Compound, Symmetry, Case, Functional, Result, measured
TiSi3C4, Pmm2, biaxially strained by +0.5% in the (001) plane, r²SCAN, calculated E_g^dir 1.797 eV, -
AgInGeSe4, I-4, +1.5% uniaxial strain along [001], r2SCAN-L, calculated E_g^dir 1.153 eV, -
KNaTl2I4, P2/m, -, HISS+SOC, calculated E_g^dir 3.404 eV, -
BeCd2O3, Imm2, biaxially strained by -2.4% in the (001) plane, HSE, calculated E_g^dir 1.942 eV; strain energy 5.588 meV per atom; mean in-plane normal stress in the tension-positive convention -3.114 GPa, -
CsHgInBr6, P312, -, LDA, calculated E_g^dir 2.216 eV, -
CaO2, C2/c, -1.5% biaxial strain in the (001) plane, evGW@r2SCAN, calculated E_g^dir 7.431 eV, -
GaAl5P5As, Cm, -, HISS, calculated E_g^dir 2.873 eV, -
RbGeH2, C2, -, HSE, calculated E_g^dir 2.728 eV; hole conductivity effective mass (directional harmonic mean) 1.811 mₑ; Hill shear modulus 2.87 GPa; E_VRH 7.77 GPa; Hill-averaged Poisson ratio 0.356; polycrystalline longitudinal elastic wave velocity v_l 2.215 km/s, -
CsTlO2, R-3m, biaxially strained by -2.25% in the (0001) plane, LDA, calculated E_g^dir 1.542 eV, -
Be2Zn3SSe4, R3m, -, LDA, calculated E_g^dir 1.928 eV, -
LuNaSSe, R-3m, -, r2SCANh, calculated E_g^dir 3.688 eV, -
RbCsTl2BrCl3, Pm, -, RS-DDH, calculated E_g^dir 5.495 eV, -
Cd2ZnSeTe2, I-4m2, -, LDA, calculated E_g^dir 0.565 eV, -
Ag3As, Pm-3m, -, PBEsol+D3(BJ), calculated E_g^dir 1.631 eV, -
CsZnAs, C2/m, under 1 GPa pressure, HSE, calculated E_g^dir 1.822 eV, -
CuAu-ordered copper gallium selenide, -, -, B3PW91, calculated E_g^dir 1.220 eV, "CuGaSe2 (chalcopyrite, I-42d): band gap 1.7 eV (direct)"